Simulation summary

| Formula | System | Method | Remark | Molecular layer thickness, taken as the vertical distance from the uncoated surface's top atom to the layer's top atom, H not counted [angstrom] |
|---|---|---|---|---|
| bare Cu2O(111) | ordered monolayer of the carboxylic acid C8H8O2 (R-COOH → RCOO* + H*, R = benzyl, H* on a surface anion), 3.23 molecules per nm², 1 per cell | rev-vdW-DF2 | this kind of calculation missed its lab check; a non-stoichiometric surface may be more stable; protons moved, so the layer isn't quite the equation's product; includes a rearrangement of the surface | 6.4 |
| adsorbate-free β-phase Ga₂O₃(010) | ordered monolayer of the amine C12H27N (R-NH2 → RNH2*, R = dodecyl), 2.91 molecules per nm², 2 per cell | rev-vdW-DF2 | this kind of calculation missed its lab check; includes a rearrangement of the surface | 9.5 |
| bare anatase TiO₂(101) slab | ordered monolayer of the carboxylic acid C7H5F9O2 (R-COOH → RCOO* + H*, R = 1H,1H,2H,2H-perfluorohexyl, H* on a surface anion), 3.45 molecules per nm², 2 per cell | rev-vdW-DF2 | this kind of calculation missed its lab check | 9.5 |
| bare Pd(111) | ordered monolayer of the phosphonic acid C18H39O3P (R-PO(OH)2 → RPO3H* + ½ H2, R = octadecyl), 5.09 molecules per nm², 1 per cell | rev-vdW-DF2 | this kind of calculation missed its lab check; r2SCAN+rVV10's magnetism here may be an artefact | 22.7 |
| bare rutile GeO₂(110) | ordered monolayer of C6H6O (R-OH → RO* + H*, R = phenyl, H* on a surface anion), 3.74 molecules per nm², 2 per cell | rev-vdW-DF2 | this kind of calculation missed its lab check; sensitive to the slab's thickness | 4.1 |
| bare rutile SnO₂(110) | ordered monolayer of the sulfonic acid C12H26O3S (R-SO3H → RSO3* + H*, R = dodecyl, H* on a surface anion), 3.11 molecules per nm², 2 per cell | rev-vdW-DF2 | this kind of calculation missed its lab check; sensitive to the slab's thickness | 10.3 |
| clean cobalt (0001) surface | ordered monolayer of the carboxylic acid C7HF5O2 (R-COOH → RCOO* + ½ H2, R = pentafluorophenyl), 2.72 molecules per nm², 1 per cell | rev-vdW-DF2 | this kind of calculation missed its lab check | 8.3 |
| uncoated AlN(101̄0) substrate | ordered monolayer of the phosphonic acid C11H25O4P (R-PO(OH)2 → RPO3H* + H*, R = 11-hydroxyundecyl, H* on a surface anion), 2.59 molecules per nm², 2 per cell | rev-vdW-DF2 | this kind of calculation missed its lab check; protons moved, so the layer isn't quite the equation's product | 9.6 |
| uncoated RuAl(110) substrate | ordered monolayer of the alcohol C8H18O (R-OH → RO* + ½ H2, R = octyl), 3.99 molecules per nm², 1 per cell | rev-vdW-DF2 | this kind of calculation missed its lab check; r2SCAN+rVV10's magnetism here may be an artefact | 8.8 |
| H-covered diamond(111) with one H per top C site | ordered monolayer of the alkene C6H12 (C-H* + R-CH=CH2 → C-CH2CH2R*, R = butyl), 5.21 molecules per nm², 2 per cell | rev-vdW-DF2 | this kind of calculation missed its lab check | 7.9 |
| uncoated NiAl(110) substrate | ordered monolayer of the phosphonic acid C4H11O3P (R-PO(OH)2 → RPO3* + H2, R = butyl), 4.33 molecules per nm², 1 per cell | rev-vdW-DF2 | this kind of calculation missed its lab check | 6.7 |
| uncoated TiN(100) substrate | ordered monolayer of the carboxylic acid C12H22O2 (R-COOH → RCOO* + ½ H2, R = undec-10-enyl), 4.48 molecules per nm², 2 per cell | rev-vdW-DF2 | this kind of calculation missed its lab check | 13.8 |